Calculated properties

formula, symmetry, theory, "energy of mixing ΔE_mix (reference states: HfSe and HfTe, both in space group I41md) [meV per atom]"
Hf4TeSe3, C2, DFT (PBEsol), 42.01